Compound; Case; Functional; Result
zinc blende AlN with Be on 25% of the cation sites and Ge on 25% of the cation sites; stress-free, one quasi-random Al24Be12Ge12N48 cell; r²SCAN+rVV10; "effective coordination number of Al 3.9; mean bond length of Al 1.876 Å; effective coordination number of Ge 3.9; mean bond length of Ge 1.862 Å; effective coordination number of Be 3.8; mean bond length of Be 1.795 Å"
(Zn, Hf) co-doped layered hexagonal Al0.67Sc0.33N with 2.08% Zn and 2.08% Hf on the cation sites, layers held flat; unstressed, disorder represented by a single Al30Sc16HfZnN48 quasirandom cell; r²SCAN+rVV10; "effective coordination number of Al 4.5; mean bond length of Al 1.976 Å; effective coordination number of Sc 4.8; mean bond length of Sc 2.113 Å; effective coordination number of Zn 4.3; mean bond length of Zn 2.095 Å"
layered hexagonal (held flat) Al0.75Sc0.25N with Hf on 6.25% of the cation sites and compensating vacancies on 2.08% of the cation sites; clamped to the wurtzite phase's (0001) plane at +2% biaxial strain, one quasi-random Al32Sc12Hf3N48 cell; r²SCAN+rVV10; "effective coordination number of Al 4.0; mean bond length of Al 1.915 Å; effective coordination number of Sc 4.6; mean bond length of Sc 2.080 Å; effective coordination number of Hf 4.7; mean bond length of Hf 2.060 Å"
(Be, Ge) co-doped layered hexagonal AlN with 16.7% Be and 16.7% Ge on the cation sites, layers held flat; unstressed, disorder represented by a single Al32Be8Ge8N48 quasirandom cell; r²SCAN+rVV10; "effective coordination number of Al 4.3; mean bond length of Al 1.919 Å; effective coordination number of Be 3.1; mean bond length of Be 1.781 Å; effective coordination number of Ge 4.2; mean bond length of Ge 1.891 Å"